[r2SCAN+rVV10] a parallel bilayer of GaSe midway between AbbA BccB and AbbA CaaC stacking, sites lettered from the bottom, anions in capitals, in an applied vertical field D/ε0, positive upward, atoms held fixed (remark: not checked against measurements): energy relative to AbbA BccB stacking at 2 V/nm = 13.48 meV per unit cell
[DD-PBE0 on HSE06 geometries] wurtzite ZnO (space group P63mc), N on O's site next to N on O's site, charge -1, spin 1/2, about Cs symmetry, nucleus: Zn with 1 N at 1.96 Å and 3 O at 1.98 to 2.00 Å, 1.96 Å from the atom with the most spin (remark: the isotropic part lacks core polarization): isotropic ⁶⁷Zn hyperfine coupling a = 18.0 MHz, axial ⁶⁷Zn hyperfine coupling b (A∥ = a + 2b) = 4.78 MHz
[CCSD(T)//PBE0-D3(BJ)] gas-phase reaction GeH4 + NH3 → GeH3(NH2) + H2 (remark: not checked against measurements): reaction enthalpy at 298 K = 17.4 kJ/mol
[DFT-r2SCAN] 4H-SiC (space group P63mc), B on C's site next to interstitial O, 4H polytype, charge -1, on the C site with 4 Si at 1.89 Å, atom: B with 1 O at 1.43 Å and 3 Si at 1.89 to 1.90 Å, part of the defect: Bader charge of B (ground state) = -1.34 e
[rev-vdW-DF2] (0001) face of bare ruthenium, ordered monolayer of the carboxylic acid C9H18O2 (R-COOH → RCOO* + ½ H2, R = octyl), 5.29 molecules/nm², 1 per cell (remark: this kind of calculation missed its lab check): monolayer thickness (from the uncoated surface's top atom to the molecules', not counting H) = 12.2 Å
[RPBE on rescaled rev-vdW-DF2 geometries] W(100) slab with a single P-for-W substitution at 1.5 Å depth (remark: the same calculation in rev-vdW-DF2 missed its lab check on pure metals): substitution energy (P taken from gaseous PH3 minus 3/2 H2, W returned to solid W) = 0.69 eV, segregation energy (from the like site 4.6 Å deep, negative if this site is favored) = -1.29 eV
[PBEsol on HSE06 geometries] β-Si3N4, tantalum interstitial (Ta_i), charge -2, spin 1/2, about C1 symmetry, nucleus: Ta with 5 N at 2.39 to 2.69 Å and 3 Si at 2.46 to 2.70 Å, part of the defect and with the most spin (remark: a lower, rearranged state exists): net spin on the atom (in its Voronoi cell) = 0.730 electrons
[DFT-r2SCAN] amorphous Ga2O3, Ga atom (bonded to 4 O; 2.63 Å from the defect) at an O vacancy holding two H (charge +2; as one H on metal and a hydroxyl; the missing O was bonded to 3 Ga; nearest metals Ga at 1.8 Å, Ga at 1.9 Å, Ga at 2.2 Å, Ga at 2.8 Å and Ga at 2.9 Å) (remark: such values missed their lab check; a learned potential made the glass): quadrupole coupling C_Q of ⁷¹Ga = 28.2 MHz, field-gradient asymmetry η = 0.24
[ωB97M-V//ωB97X-D3(BJ)] gaseous RhF(NH2), name: amidofluororhodium (remark: a ground state's spin is unsure): ground-state spin multiplicity = 4
[DFT (LDA)] rutile-structured TiO2 with Ti-site co-substitution of 1 Sc and 1 P per 8-f.u. supercell, energetically preferred among the configurations studied, no residual stress, space group No. 8 (Cm), a ≤ b (ideal rutile host axes), monodomain at 0 K with strain held fixed (remark: the same calculation in r2SCAN+rVV10 missed its lab check; the cell is polar, so this may be a frozen ferroelectric's response; undoped rutile TiO2 comes out much too soft): mean static permittivity = 88.9, static permittivity along a = 97.7, static permittivity along b = 97.7, static permittivity along c = 71.2
[optB88-vdW//rev-vdW-DF2] adlayer of acac on Al-terminated RuAl(100), 1.61 nm² cell, acac: acetylacetonate (remark: not checked against measurements; lies above a mixture of thinner and denser layers in rev-vdW-DF2): mean formation energy per adsorbate (1.2 per nm², against CH4(g), H2O(g) and H2(g)) = 2.54 eV, mean formation energy per adsorbate (1.9 per nm², against CH4(g), H2O(g) and H2(g)) = 2.50 eV, mean formation energy per adsorbate (4.3 per nm², against CH4(g), H2O(g) and H2(g)) = 3.24 eV
[HSE06 on r2SCAN+rVV10 geometries] non-polar orthorhombic (Pbcn) HfO2 with Si on 6.25% of the cation sites, clamped to the polar phase's (111) plane at +2% biaxial strain, in its own lowest orientation, one quasi-random Hf30Si2O64 cell (remark: not checked against measurements; the polar phase is strongly distorted): highest filled level relative to the polar Pca21 film's (aligned at the anions) = -0.17 eV, lowest empty level relative to the polar Pca21 film's (aligned at the anions) = 0.18 eV
[CCSD(T)//ωB97X-D3(BJ)] gas-phase DEA reaction ZrCl2Br + e⁻ → ZrClBr + Cl⁻ (remark: not checked against measurements): thermochemical threshold energy at 0 K = 1.74 eV
[scalar-relativistic r2SCAN] single gas-phase pair of neutral Cu and Ga atoms, unrestricted formalism, lowest electronic state obtained: expectation value of S² (1.2 Å apart) = 2.01, expectation value of S² (1.3 Å apart) = 2.01, expectation value of S² (1.4 Å apart) = 0.00, expectation value of S² (1.5 Å apart) = 0.00, expectation value of S² (1.6 Å apart) = 0.00, expectation value of S² (1.8 Å apart) = 0.00
[a collision-limit estimate on ωB97M-V//PBE0-D3(BJ)] gas-phase reaction TeMe2 → TeMe + Me (remark: not checked against measurements; spin-orbit coupling is treated only roughly): log10 of an upper bound on the high-pressure rate constant in s⁻¹ (200 °C) = -6.3, log10 of an upper bound on the high-pressure rate constant in s⁻¹ (300 °C) = -2.1, log10 of an upper bound on the high-pressure rate constant in s⁻¹ (400 °C) = 0.8
[r2SCAN + a Boltzmann size-effect model] CuBe (space group Pm-3m), (111) top surface, current in that plane and perpendicular to [10-1], single crystal with fully diffuse surfaces (remark: not checked against measurements; its bulk resistivity comes from a calculation that missed its lab check): square-wire resistivity at 295 K (5 nm wide) = 16.3 μΩ cm, square-wire resistivity at 295 K (10 nm wide) = 10.0 μΩ cm, square-wire resistivity at 295 K (20 nm wide) = 6.83 μΩ cm
[DFT-HSE06] Si, carbon–fluorine defect pair (C_Si–F_i), global-minimum configuration found for each charge state: transition level above the valence band top at a hydrostatic volume change of -1.5% (+1/-1) = 0.833 eV, transition level above the valence band top at a hydrostatic volume change of +1.5% (+1/-1) = 0.891 eV, transition level above the valence band top at -2% biaxial strain in the (001) plane in the most favourable orientation (+1/-1) = 0.731 eV, transition level above the valence band top at +2% biaxial strain in the (001) plane in the most favourable orientation (+1/-1) = 0.762 eV, transition level above the valence band top at -1% strain under uniaxial stress along [110] in the most favourable orientation (+1/-1) = 0.797 eV, transition level above the valence band top at +1% strain under uniaxial stress along [110] in the most favourable orientation (+1/-1) = 0.857 eV
[r2SCAN+rVV10] hydroxylated α-Al2O3 substrate, (0001) face, bridging OH site density 15.3 nm⁻², reaction O-H* + O-SiH2(NEt2)* → (O)2SiH2* + HNEt2 (later ligand exchange; following O-H* + SiH2(NEt2)2 → O-SiH2(NEt2)* + HNEt2; the grafted Si is bonded to one O of the surface), surface supercell of 1.37 nm² (remark: this method missed its lab check on barriers; a higher saddle may lie on the way): activation barrier = 0.81 eV, reverse barrier (from the adsorbed products) = 0.32 eV
[DD-PBE0 on HSE06 geometries] baddeleyite-type HfO2, gold interstitial (Au_i), charge +2, spin 1/2, about Ci symmetry, nucleus: Hf with 7 O at 2.04 to 2.22 Å, 2.99 Å from the atom with the most spin, mean of 2 alike (remark: this charge is never the stable one): net spin on the atom (in its Voronoi cell) = -0.005 electrons
[r2SCAN+rVV10] 2H-WSe2, palladium substitutional on tungsten (Pd_W): Bader charge of the Pd atom (defect charge -1) = 0.12 e
[HSE06 on r2SCAN+rVV10 geometries] 2D GeS (monolayer, SnS prototype), at +2% strain along the armchair axis with the other axis held, in a form with no polar shift, on the polar form's lattice (remark: not checked against measurements): energy relative to the polar form = 942.16 meV per 4-atom cell
[PBEsol on HSE06 geometries] HfZrO4 (space group #7), oxygen vacancy (V_O), polar orthorhombic phase, Hf and Zr in alternate (001) planes, charge -1, spin 1/2, on the O site with 2 Hf and 2 Zr at a mean 2.19 Å, about C1 symmetry, nucleus: O with 2 Hf at 2.11 to 2.23 Å and 2 Zr at 2.15 to 2.25 Å, 2.15 Å from the atom with the most spin: isotropic ¹⁷O hyperfine coupling a = -2.32 MHz, axial ¹⁷O hyperfine coupling b (A∥ = a + 2b) = -2.02 MHz, quadrupole coupling eQVzz/h of ¹⁷O = -1.42 MHz, net spin on the atom (in its Voronoi cell) = 0.030 electrons
[rev-vdW-DF2] Mo(CO)6 adsorbed on Mo(110) (remark: this method missed its lab check on binding energies): harmonic free energy of adsorption at 10 Pa (200 °C) = -3.25 eV, harmonic free energy of adsorption at 10 Pa (300 °C) = -2.93 eV, harmonic free energy of adsorption at 10 Pa (400 °C) = -2.62 eV
[RPBE//rev-vdW-DF2] the reaction CH2C(O)O* → CHC(O)O* + H* on Ir(111): activation barrier from the adsorbed reactant = 0.45 eV